First-principles data

We ran HSE on Ta2MnPt9 in P4/mmm (in the unit cell of Zr2MnPt9) and found that its computed bandgap is 0.0 eV.
When LuMn2Al5 in I4/mmm is calculated with GGA-PBEsol, the computed bandgap is 0.0 eV.